According to ωB97M-V/C-PCM//B3LYP-D4, the wet-etch reaction in which aqueous F⁻ breaks the Ge-H bond of a GeH2(SiH3)-H cluster modeling SiGe (1 M etchant, +3 explicit H2O, direct reaction, no adduct formed) (remark: this method missed its lab check; ωB97M-V's barriers for Ge and SiGe are far above those from measured etch rates) has a log10 of the pseudo-first-order Eyring rate constant per bond in s⁻¹ at 25 °C and 1 mol/L etchant of -16.3. According to ωB97M-V/C-PCM//B3LYP-D4, H3O⁺-mediated Ta–O bond hydrolysis in TaO(OH)2–OTaO(OH)2 (Ta2O5 cluster model) in aqueous solution (reactants plus 4 explicit H2O, etchant conc. 1 M, hydrolysis route) (remark: this method missed its lab check; the change with temperature is unreliable; the metal has fewer neighbors than in many solids, so may react far more easily than its film; the metal may hold too few waters; ωB97M-V's barriers on metals are below measured ones; forms with a further bridge, which can be much lower, were left out) has a log10 of the pseudo-first-order Eyring rate constant per bond in s⁻¹ at 80 °C and 1 mol/L etchant of 0.0 and a log10 of the pseudo-first-order Eyring rate constant per bond in s⁻¹ at 160 °C and 1 mol/L etchant of 2.3. At the ωB97M-V/C-PCM//B3LYP-D4 level, Si–Cl bond scission via acid hydrolysis with H3O⁺(aq) in the post-halogen-etch silicon model cluster Si(SiH3)3–Cl (no additional explicit H2O molecules, 1 mol/L etchant, direct route without an adduct) (remark: this method missed its lab check; the change with temperature is unreliable; with so few waters the barrier may be far off) shows a log10 of the pseudo-first-order Eyring rate constant per bond in s⁻¹ at 80 °C and 1 mol/L etchant of -13.3 and a log10 of the pseudo-first-order Eyring rate constant per bond in s⁻¹ at 160 °C and 1 mol/L etchant of -9.5. According to PBE0-D3(BJ)/SMD//B3LYP-D4, the aqueous cleavage of the Si-O bond of Si(OSi(OH)3)(OH)2-OSi(OH)3 (a cluster model of SiO2) by water (helped by H3PO4) (explicit solvation by 3 further H2O, 1 mol dm⁻³ etchant, by an associative mechanism) (remark: this method missed its lab check; the change with temperature is unreliable) has a log10 of the pseudo-first-order Eyring rate constant per bond in s⁻¹ at 80 °C and 1 mol/L etchant of 0.9 and a log10 of the pseudo-first-order Eyring rate constant per bond in s⁻¹ at 160 °C and 1 mol/L etchant of 0.6. At the ωB97M-V/C-PCM//B3LYP-D4 level, the reaction in which OH⁻, accompanied by N(CH3)4⁺, splits the Si–N bond of the silicon nitride model fragment Si(NHSiH3)F2-NHSiH3 in an aqueous medium (associative reaction path, 1 M etchant as a preformed complex, 3 added explicit waters) (remark: this method missed its lab check; the change with temperature is unreliable; ωB97M-V's Si-N barriers are far below those from measured etch rates) shows a log10 of the pseudo-first-order Eyring rate constant per bond in s⁻¹ at 80 °C and 1 mol/L preassociated etchant of 4.8. According to LC-ωPBE-D3(BJ)/SMD//B3LYP-D4, OH⁻-induced splitting of Si(GeH3)(SiH3)(OH)-GeH3 (SiGe model cluster) at its Si–Ge bond under aqueous conditions (explicit solvation by 3 further H2O, 1 mol dm⁻³ etchant, by an associative mechanism) (remark: this method missed its lab check; the change with temperature is unreliable; ωB97M-V's barriers for Ge and SiGe are far above those from measured etch rates) has a log10 of the pseudo-first-order Eyring rate constant per bond in s⁻¹ at 80 °C and 1 mol/L etchant of 3.2. At the r²SCAN-D4/SMD//B3LYP-D4 level, the aqueous cleavage of the Sn-O bond of Sn(OH)3-OGa(OH)2(H2O) (a cluster model of an oxide of In, Ga, Zn or Sn, such as IGZO or ITO) by oxalic acid (3 added explicit waters, c(etchant) = 1 mol/L, via initial addition of the new group to the metal) (remark: this method missed its lab check; rough, as its top isn't a saddle; the metal has fewer neighbors than in many solids, so may react far more easily than its film; the metal may hold too few waters; ωB97M-V's barriers on metals are below measured ones; forms with a further bridge, which can be much lower, were left out) shows a log10 of the pseudo-first-order Eyring rate constant per bond in s⁻¹ at 25 °C and 1 mol/L etchant of 3.2. According to LC-ωPBE-D3(BJ)/SMD//B3LYP-D4, H3O⁺-mediated Si–O bond hydrolysis in Si(OSiH3)2F–OSiH3 (SiO2 cluster model) in aqueous solution (explicit solvation by 3 further H2O, 1 mol dm⁻³ etchant, by an associative mechanism) (remark: this method missed its lab check; the change with temperature is unreliable; probably too high, as the hydronium must stay beside the bond) has a log10 of the pseudo-first-order Eyring rate constant per bond in s⁻¹ at 80 °C and 1 mol/L etchant of -1.8 and a log10 of the pseudo-first-order Eyring rate constant per bond in s⁻¹ at 160 °C and 1 mol/L etchant of -1.1. At the LC-ωPBE-D3(BJ)/SMD//B3LYP-D4 level, the aqueous cleavage of the Si-N bond of Si(OH)3-NH2 (a cluster model of silicon nitride) by OH⁻ (2 further explicit waters, etchant at 1 mol/L, associative path) (remark: this method missed its lab check; the change with temperature is unreliable; ωB97M-V's Si-N barriers are far below those from measured etch rates) shows a log10 of the pseudo-first-order Eyring rate constant per bond in s⁻¹ at 80 °C and 1 mol/L etchant of 4.6. At the r²SCAN-D4/SMD//B3LYP-D4 level, aqueous-phase Si–O bond cleavage by H2O in a Si(CH3)2(OH)-OH cluster model of low-k organosilicate glass (associative pathway in pure water, 3 extra explicit H2O) (remark: this method missed its lab check; the change with temperature is unreliable) shows a common logarithm of the transition-state theory (TST) rate per bond per second in pure water at 80 °C of -6.8 and a common logarithm of the transition-state theory (TST) rate per bond per second in pure water at 160 °C of -5.0. According to r²SCAN-D4/SMD//B3LYP-D4, the aqueous peroxyacetic-acid/HF oxidation of the Si-Ge bond in SiH(GeH3)(OH)-GeH3 (a SiGe cluster model) (3 additional explicit water molecules, 1 M preassociated etchant, stepwise oxidation) (remark: this method missed its lab check; the change with temperature is unreliable; ωB97M-V's barriers for Ge and SiGe are far above those from measured etch rates) has a log10 of the pseudo-first-order Eyring rate constant per bond in s⁻¹ at 80 °C and 1 mol/L preassociated etchant of 2.2. According to ωB97M-V/C-PCM//B3LYP-D4, the aqueous-phase hydrolysis of the In-O linkage by water in the In(OH)2(H2O)-OIn(OH)2(H2O) cluster representing In2O3 (hydrolysis in pure water, 3 additional explicit water molecules) (remark: this method missed its lab check; the change with temperature is unreliable; the metal has fewer neighbors than in many solids, so may react far more easily than its film; the metal may hold too few waters; ωB97M-V's barriers on metals are below measured ones; forms with a further bridge, which can be much lower, were left out) has a common logarithm of the transition-state theory (TST) rate per bond per second in pure water at 80 °C of 7.9 and a common logarithm of the transition-state theory (TST) rate per bond per second in pure water at 160 °C of 8.7. According to r²SCAN-D4/SMD//B3LYP-D4, the aqueous oxidation of the Ge-Ge bond of GeH2(GeH3)-GeH3 (a cluster model of germanium) by H2O2 (2 further explicit waters, etchant at 1 mol/L, one-step oxidation) (remark: this method missed its lab check; the change with temperature is unreliable; another saddle is lower in this method; ωB97M-V's barriers for Ge and SiGe are far above those from measured etch rates) has a log10 of the pseudo-first-order Eyring rate constant per bond in s⁻¹ at 80 °C and 1 mol/L etchant of -9.0. According to LC-ωPBE-D3(BJ)/SMD//B3LYP-D4, the aqueous cleavage of the Si-Si bond of SiF-Si at a corner of a ten-atom cage cut from silicon and capped with H, as on a (111) face (a cluster model of silicon) by water (helped by NH3) (explicit solvation by 3 further H2O, 1 mol dm⁻³ etchant, by an associative mechanism) (remark: this method missed its lab check; the change with temperature is unreliable) has a log10 of the pseudo-first-order Eyring rate constant per bond in s⁻¹ at 80 °C and 1 mol/L etchant of 2.0. According to LC-ωPBE-D3(BJ)/SMD//B3LYP-D4, the wet-etch step in which aqueous F⁻ breaks the In-N bond of the InN cluster model In(OH)F(H2O)-NHIn(OH)2(H2O) (3 added explicit waters, c(etchant) = 1 mol/L, via initial addition of the new group to the metal) (remark: this method missed its lab check; the change with temperature is unreliable; the metal has fewer neighbors than in many solids, so may react far more easily than its film; the metal may hold too few waters; ωB97M-V's barriers on metals are below measured ones; forms with a further bridge, which can be much lower, were left out) has a log10 of the pseudo-first-order Eyring rate constant per bond in s⁻¹ at 80 °C and 1 mol/L etchant of 2.4. According to r²SCAN-D4/SMD//B3LYP-D4, HF-induced Hf–O bond scission in Hf(OH)3-OSi(OH)3 (a cluster representing hafnium silicate) in water (3 added explicit waters, c(etchant) = 1 mol/L, via initial addition of the new group to the metal) (remark: this method missed its lab check; the metal has fewer neighbors than in many solids, so may react far more easily than its film; the metal may hold too few waters; ωB97M-V's barriers on metals are below measured ones; forms with a further bridge, which can be much lower, were left out) has a log10 of the pseudo-first-order Eyring rate constant per bond in s⁻¹ at 25 °C and 1 mol/L etchant of 3.3. At the PBE0-D3(BJ)/SMD//B3LYP-D4 level, the aqueous cleavage of the Si-O bond of Si(OH)2-O in the ring Si(OH)2O(SiH2O)4 (a cluster model of SiO2) by HO2⁻ (keeping its O-O bond) (3 further explicit waters, etchant at 1 mol/L, associative path) (remark: this method missed its lab check; the change with temperature is unreliable) shows a log10 of the pseudo-first-order Eyring rate constant per bond in s⁻¹ at 80 °C and 1 mol/L etchant of 3.9. According to r²SCAN-D4/SMD//B3LYP-D4, acid hydrolysis of the Mo–N bond by aqueous H3O⁺ in the MoO2(OH)-NHMoO2OH cluster model of an oxidized molybdenum nitride surface (reactants plus 3 explicit H2O, etchant conc. 1 M, hydrolysis route) (remark: this method missed its lab check; the change with temperature is unreliable; the metal has fewer neighbors than in many solids, so may react far more easily than its film; the metal may hold too few waters; ωB97M-V's barriers on metals are below measured ones; forms with a further bridge, which can be much lower, were left out) has a log10 of the pseudo-first-order Eyring rate constant per bond in s⁻¹ at 80 °C and 1 mol/L etchant of 7.5 and a log10 of the pseudo-first-order Eyring rate constant per bond in s⁻¹ at 160 °C and 1 mol/L etchant of 6.5. At the r²SCAN-D4/SMD//B3LYP-D4 level, the aqueous cleavage of the Si-H bond of SiH2(GeH3)-H (a cluster model of SiGe) by water (helped by NH3) (3 further explicit waters, etchant at 1 mol/L, associative path) (remark: this method missed its lab check; the change with temperature is unreliable) shows a log10 of the pseudo-first-order Eyring rate constant per bond in s⁻¹ at 80 °C and 1 mol/L etchant of -0.2. According to LC-ωPBE-D3(BJ)/SMD//B3LYP-D4, the aqueous cleavage of the Si-O bond of Si(NH2)(OH)2-OSiH3 (a cluster model of silicon oxynitride) by OH⁻ with N(CH3)4⁺ (3 further explicit waters, etchant at 1 mol/L, its parts already together, associative path) (remark: this method missed its lab check; the change with temperature is unreliable) has a log10 of the pseudo-first-order Eyring rate constant per bond in s⁻¹ at 80 °C and 1 mol/L preassociated etchant of 4.8. According to PBE0-D3(BJ)/SMD//B3LYP-D4, the aqueous cleavage of the Si-Si bond of Si(OH)3-SiH2CH3 (a cluster model of carbon-doped silicon) by water (associative pathway in pure water, 3 extra explicit H2O) (remark: this method missed its lab check; the change with temperature is unreliable) has a common logarithm of the transition-state theory (TST) rate per bond per second in pure water at 80 °C of -6.4 and a common logarithm of the transition-state theory (TST) rate per bond per second in pure water at 160 °C of -4.5. According to ωB97M-V/C-PCM//B3LYP-D4, the attack of water on silicon (modeled by the Si(SiH3)F2-H cluster), aided by H3PO4(aq), with rupture of the Si–H bond (explicit solvation by 3 further H2O, 1 mol dm⁻³ etchant, by an associative mechanism) (remark: this method missed its lab check; the change with temperature is unreliable) has a log10 of the pseudo-first-order Eyring rate constant per bond in s⁻¹ at 80 °C and 1 mol/L etchant of 0.7 and a log10 of the pseudo-first-order Eyring rate constant per bond in s⁻¹ at 160 °C and 1 mol/L etchant of 1.3. At the PBE0-D3(BJ)/SMD//B3LYP-D4 level, the wet-etch step in which aqueous F⁻ breaks the Si-O bond of the SiO2 cluster model SiF3-OSiH3 (no further explicit waters, etchant at 1 mol/L, associative path) (remark: this method missed its lab check; the change with temperature is unreliable; rough, as its top isn't a saddle; with so few waters the barrier may be far off) shows a log10 of the pseudo-first-order Eyring rate constant per bond in s⁻¹ at 80 °C and 1 mol/L etchant of -8.6. According to ωB97M-V/C-PCM//B3LYP-D4, the aqueous cleavage of the Si-N bond of Si(NHSiH3)2(NH2)-NH2 (a cluster model of silicon nitride) by the HO2⁻ anion with its O-O bond intact (explicit solvation by 3 further H2O, 1 mol dm⁻³ etchant, by an associative mechanism) (remark: this method missed its lab check; the change with temperature is unreliable; ωB97M-V's Si-N barriers are far below those from measured etch rates) has a log10 of the pseudo-first-order Eyring rate constant per bond in s⁻¹ at 80 °C and 1 mol/L etchant of 5.0. At the PBE0-D3(BJ)/SMD//B3LYP-D4 level, the combined attack of H3PO4 and H3O⁺ on a Si(OH)3-OSi(OH)3 cluster representing SiO2 with Si–O bond rupture in aqueous medium (associative reaction path, 1 M etchant as a preformed complex, 3 added explicit waters) (remark: this method missed its lab check; the change with temperature is unreliable) shows a log10 of the pseudo-first-order Eyring rate constant per bond in s⁻¹ at 80 °C and 1 mol/L preassociated etchant of 1.4 and a log10 of the pseudo-first-order Eyring rate constant per bond in s⁻¹ at 160 °C and 1 mol/L preassociated etchant of 1.2. According to r²SCAN-D4/SMD//B3LYP-D4, HF2⁻-induced splitting of Ge(OGeH3)(OH)2-OGeH3 (GeO2 model cluster) at its Ge–O bond under aqueous conditions (explicit solvation by 3 further H2O, 1 mol dm⁻³ etchant, by an associative mechanism) (remark: this method missed its lab check; the change with temperature is unreliable) has a log10 of the pseudo-first-order Eyring rate constant per bond in s⁻¹ at 80 °C and 1 mol/L etchant of 7.4. At the LC-ωPBE-D3(BJ)/SMD//B3LYP-D4 level, the combined attack of HF and H3O⁺ on a SiH(GeH3)2-GeH3 cluster representing SiGe with Si–Ge bond rupture in aqueous medium (microsolvated by 3 additional H2O, c(preassociated etchant) = 1 mol/L, direct path without an adduct) (remark: this method missed its lab check; the change with temperature is unreliable; a lower path may exist; ωB97M-V's barriers for Ge and SiGe are far above those from measured etch rates) shows a log10 of the pseudo-first-order Eyring rate constant per bond in s⁻¹ at 80 °C and 1 mol/L preassociated etchant of -11.1. According to PBE0-D3(BJ)/SMD//B3LYP-D4, the splitting of GeH(SiH3)(OH)-SiH3 (model cluster for SiGe) at its Ge–Si bond by the HF2⁻ anion together with the NH4⁺ cation in aqueous medium (microsolvated by 3 additional H2O, c(preassociated etchant) = 1 mol/L, direct path without an adduct) (remark: this method missed its lab check; the change with temperature is unreliable; ωB97M-V's barriers for Ge and SiGe are far above those from measured etch rates) has a log10 of the pseudo-first-order Eyring rate constant per bond in s⁻¹ at 80 °C and 1 mol/L preassociated etchant of -9.5. According to LC-ωPBE-D3(BJ)/SMD//B3LYP-D4, the aqueous cleavage of the Si-Ge bond of Si(OH)2-Ge on an edge of a ten-atom cage cut from silicon and capped with H, as on a (100) face, with Si elsewhere (a cluster model of SiGe) by F⁻ (explicit solvation by 3 further H2O, 1 mol dm⁻³ etchant, by an associative mechanism) (remark: this method missed its lab check; the change with temperature is unreliable; ωB97M-V's barriers for Ge and SiGe are far above those from measured etch rates) has a log10 of the pseudo-first-order Eyring rate constant per bond in s⁻¹ at 80 °C and 1 mol/L etchant of 3.9. According to LC-ωPBE-D3(BJ)/SMD//B3LYP-D4, HCl-induced Hf–O bond scission in HfF3-OSi(OH)3 (a cluster representing hafnium silicate) in water (1 M pre-complexed etchant, +3 explicit H2O, new metal-ligand bond forms first) (remark: this method missed its lab check; the change with temperature is unreliable; the metal has fewer neighbors than in many solids, so may react far more easily than its film; the metal may hold too few waters; ωB97M-V's barriers on metals are below measured ones; forms with a further bridge, which can be much lower, were left out) has a log10 of the pseudo-first-order Eyring rate constant per bond in s⁻¹ at 80 °C and 1 mol/L preassociated etchant of 6.5. According to PBE0-D3(BJ)/SMD//B3LYP-D4, H2O2-mediated Ga-N cleavage of cluster GaF2(H2O)-NHGa(OH)2(H2O) (modelling GaN) in aqueous solution, O-O bond kept (3 added explicit waters, c(etchant) = 1 mol/L, via initial addition of the new group to the metal) (remark: this method missed its lab check; the change with temperature is unreliable; the metal has fewer neighbors than in many solids, so may react far more easily than its film; the metal may hold too few waters; ωB97M-V's barriers on metals are below measured ones; forms with a further bridge, which can be much lower, were left out) has a log10 of the pseudo-first-order Eyring rate constant per bond in s⁻¹ at 80 °C and 1 mol/L etchant of 0.1. According to r²SCAN-D4/SMD//B3LYP-D4, the aqueous cleavage of the Si-Si bond of SiH(OSiH3)(SiH3)-SiH3 (a cluster model of silicon's native oxide) by water (helped by NH3) (3 further explicit waters, etchant at 1 mol/L, associative path) (remark: this method missed its lab check; the change with temperature is unreliable) has a log10 of the pseudo-first-order Eyring rate constant per bond in s⁻¹ at 80 °C and 1 mol/L etchant of 3.7.